[HSE06 hybrid DFT] an N dangling bond (backed by two Si) with Se in place of the N near the interface of Si3N4 on the polar faces of Al0.25Ga0.75N, 3.3 Å into the amorphous Si3N4 from interface 1, the metal face, (0001), of Al0.25Ga0.75N against Si3N4 (remark: one site in one model; shallow levels aren't counted; the carrier is trapped on other atoms nearby): stable charge with the Fermi level at the VBM of Al0.25Ga0.75N = 2 e, stable charge with the Fermi level at the CBM of Al0.25Ga0.75N = 0.00 e
[rev-vdW-DF2 on r²SCAN+rVV10 geometries] Y₂Si₂O₇ in the amorphous state, reaction Si-O + NH3 → Si-NH2 + H-O of one molecule with one Si-O bond, for one 1.61 Å Si–O bond chosen for a low-energy transition state, attacked Si bonded to 4 O, leaving O bonded to 1 Si and 2 Y at 88° and 141° to that bond (remark: the same calculation in r2SCAN+rVV10 missed its lab check on reaction energies; a learned potential made the glass; other bonds change too; the search is unsure in glasses with a metal; the attacked bond doesn't fully break): reaction energy (from the free gas and the empty glass, negative if favourable) = 0.13 eV
[PBEsol ΔSCF on r²SCAN+rVV10 geometries] aminated (001)-oriented monoclinic HfO₂ with surface densities of 3.8 nm⁻² for bridging NH₂ and 3.8 nm⁻² for bridging OH, surface Hf atom (bonded to 5 O and N, and to O of the adsorbate; 1.2 Å below the adsorbate-free surface's top heavy atom) beside intact adsorbed MeOH, at a coverage of 0.95/nm² (remark: its lab check passed, but had no case like this; the surface is metastable, as it has a lower form; its calibration, in a metal, may not carry over; less sure for a transition metal in a compound): core-level Hf 4f7/2 binding energy (from the vacuum level of the adsorbate-free surface, calibrated to one measured line) = 20.28 eV
[transition-state theory on PBEsol with r²SCAN+rVV10's prefactor] individual Au adatom at the Al(111) B-step with triangular microfacets (remark: the same calculation in r2SCAN+rVV10 missed its lab check on barriers; only a scale, as the barrier is under 3 kT): rate per path of hopping on the terrace (25 °C) = 9.3e+10 s⁻¹, rate per path of hopping on the terrace (100 °C) = 1.6e+11 s⁻¹, rate per path of hopping on the terrace (250 °C) = 3e+11 s⁻¹, rate per path of hopping on the terrace (400 °C) = 4.2e+11 s⁻¹
[r²SCAN with half a core hole] amorphous In-Ga-Zn-O (In:Ga:Zn = 5:1:6), O atom (neighbours Zn at 2.01 Å (which has 5 O), In at 2.13 Å (5 O), In at 2.15 Å (6 O), In at 2.55 Å (5 O)), defect-free, melt-quenched sample 6, broadened by 1 eV, energy scale aligned to the experimental peak of ZnO (remark: such values missed their lab check; a learned potential made the glass): onset of the O K-edge absorption (where the cross-section reaches 0.25 Mb) = 531.45 eV, centroid of the O K-edge absorption (over 528 to 548 eV) = 538.16 eV, peak energy of the O K-edge absorption (1st of 3 peaks) = 533.5 eV, peak energy of the O K-edge absorption (2nd of 3 peaks) = 537.0 eV, peak energy of the O K-edge absorption (3rd of 3 peaks) = 539.4 eV
[HSE06 on r²SCAN+rVV10 geometries] polar o-HfO₂ co-doped with cation-site Y (3.12%) and anion-site H (1.56%), at zero stress, one Hf₃₁YO₆₃H SQS realization, spatially uniform switching, roles of polar and spacer layers exchanged (remark: another path to the same state is lower): calculated band gap (at the transition state) = 6.39 eV
[r²SCAN on HSE06 geometries] gallium arsenide (GaAs), substitutional Ir on the Ga site (Ir_Ga), charge 0, spin 1, about Cs symmetry, nucleus: Ga with 4 As at 2.45 to 2.47 Å, 4.04 Å from the atom with the most spin, mean of 3 alike (remark: the ground state is unsure): net spin on the atom (in its Voronoi cell) = 0.032 electrons
[r2SCAN meta-GGA] alpha-quartz SiO₂ (space group P3₂21), C-F pair (C_Si–F_O), spin state with total moment 0 μB for defect charge +1 and 1 μB for defect charge 0, metastable form of the defect at charge 0 (remark: this method missed its lab check): transition level above valence band (+1/0) = 4.24 eV, transition level below conduction band (+1/0) = 2.37 eV
[transition-state theory with Eckart tunneling on ωB97M-V//ωB97X-D3(BJ)] protolytic cleavage of a ligand from RuCl₄ by HN(CH₃)₂ yielding Ru(N(CH₃)₂)Cl₃ and HCl in the gas phase (remark: this method missed its lab check on rates; a ground state's spin is unsure): log10 of the rate constant in cm³ molecule⁻¹ s⁻¹ (100 °C, high-pressure limit) = -16.3, log10 of the rate constant in cm³ molecule⁻¹ s⁻¹ (200 °C, high-pressure limit) = -15.8, log10 of the rate constant in cm³ molecule⁻¹ s⁻¹ (300 °C, high-pressure limit) = -15.4, log10 of the rate constant in cm³ molecule⁻¹ s⁻¹ (400 °C, high-pressure limit) = -15.1
[DD-PBE0 on HSE06 geometries] α-quartz GeO₂ (space group P3₁21), N-N pair (N_O–N_O), charge -1, spin 1/2, about C1 symmetry, nucleus: Ge with 3 O at 1.74 to 1.77 Å and 1 N at 1.81 Å, 1.81 Å from the atom with the most spin (remark: this charge is never the stable one): quadrupole coupling eQVzz/h of ⁷³Ge = 31.7 MHz, net spin on the atom (in its Voronoi cell) = -0.003 electrons
[BEEF-vdW on rev-vdW-DF2 geometries] bare NiAl(110), ordered monolayer of the sulfonic acid C4H10O3S (R-SO3H → RSO3* + ½ H2, R = butyl), 3.46 molecules per nm², 2 per cell (remark: this kind of calculation missed its lab check; such changes were mostly too negative): change in work function on coating = -0.64 eV
[HSE06 hybrid DFT] gallium phosphide (GaP), substitutional Si on the P site (Si_P), charge 0, spin 1/2, about Cs symmetry, nucleus: Ga with 3 P at 2.35 to 2.39 Å and 1 Si at 2.37 Å, 2.37 Å from the atom with the most spin, mean of 2 alike (remark: probably depends on the cell's size; sensitive to the k-mesh): net spin on the atom (in its Voronoi cell) = 0.017 electrons, net s spin on the atom (in its PAW sphere) = -0.001 electrons, net p spin on the atom (in its PAW sphere) = 0.013 electrons, net d spin on the atom (in its PAW sphere) = 0.008 electrons